{"compound": "Au2SbS2", "space_group": "C2/m", "system": "Sb-121 Moessbauer spectrometry", "method": "r2SCAN+rVV10", "isomer shift against InSb (Sb) [mm/s]": -4.03, "quadrupole coupling (Sb) [mm/s]": 15.77, "field gradient Vzz (Sb) [×10²¹ V/m²]": -36.0, "field gradient's asymmetry (Sb)": 0.30}